## hafnium tantalum tungsten nitride (HfTa2W3N3) (space group Pmmn)
r²SCAN results
total magnetic moment per atom: 0.00 μ_B/atom

## Ag2W2O7 (space group P-1)
HSE results
total magnetic moment per atom: 0.00 μ_B/atom

## Ca7Ce8Re8AuH48 (space group R3m)
r²SCAN results
remark: the magnetic order is undecided
total magnetic moment per atom: 0.07 μ_B/atom

## CH3ON5 (space group Cc)
r2SCAN+rVV10 results
total magnetic moment per atom: 0.00 μ_B/atom

## barium titanium oxide (Ba2Ti5O9) (space group Pmm2)
r2SCAN+U results
total magnetic moment per atom: 0.00 μ_B/atom

## strontium palladium fluoride (SrPdF4) (space group I4/mcm)
HSE results
total magnetic moment per atom: 0.00 μ_B/atom

## lanthanum gallium selenide (La3GaSe6) (space group Cmc2_1)
HSEsol results
total magnetic moment per atom: 0.00 μ_B/atom

## zirconium oxide (Zr6O) (space group P222_1)
r²SCAN results
total magnetic moment per atom: 0.00 μ_B/atom

## Magnéli phase V8O15
r2SCAN+U results
total magnetic moment per atom: 0.43 μ_B/atom

## B1 yttrium(III) phosphide
r²SCAN results
total magnetic moment per atom: 0.00 μ_B/atom

## Lu2CoGa4Ge2 (space group I4/mmm)
r²SCAN results
total magnetic moment per atom: 0.00 μ_B/atom

## Ga2MoO6 (space group P42/mnm)
r2SCANh results
total magnetic moment per atom: 0.00 μ_B/atom

## Cd2BeO3 (space group Cmc21)
r²SCAN results
total magnetic moment per atom: 0.00 μ_B/atom

## intermetallic Ag4Zn3Al2 (space group P-1)
r2SCAN+rVV10 results
total magnetic moment per atom: 0.00 μ_B/atom

## strontium copper fluoride (Sr2CuF6) (space group Cmce)
r2SCAN+U+rVV10 results
remark: the magnetic order is undecided
total magnetic moment per atom: 0.11 μ_B/atom

## Sc3BO6 (space group Cmc2_1)
HSE06+D3 results
total magnetic moment per atom: 0.00 μ_B/atom